First-principles data

Task: estimate the rVV10 result for GeBi4Te7 [P-3m1] (under 2 GPa pressure).
Answer: min. optical phonon freq. at Γ (imag. as negative) 19.77 1/cm

Task: estimate the DFT (LDA) result for TaWAs2Cl2 [P-6m2].
Answer: electronic density of states near the Fermi level (within about 0.2 eV) 0.547 states/eV per atom

Q: What does MACE-MPA-0 (machine-learned potential) give for ordered MgGe0.5Si0.5O3 [R3]?
A: The bulk modulus B_0 is 176 GPa.

Task: estimate the DFT (r2SCAN) result for HfNb4N5 [I4/mmm] (under 12 GPa pressure).
Answer: electronic density of states near the Fermi level (within about 0.2 eV) 0.339 states/eV per atom